Calculated properties

At the HSE06 hybrid DFT level, Na3AsS4 [Pmn21, #31] shows a theoretical minimum direct band gap of 3.460 eV.
At the HSE06+D3(BJ) level, Nb2O2IBr3 [P1] (+1% uniaxial strain along [010]) shows a theoretical minimum direct band gap of 1.957 eV, a strain energy per atom of 0.752 meV atom⁻¹ and a longitudinal stress in uniaxial tension (+) or compression (−) of 1.055 GPa.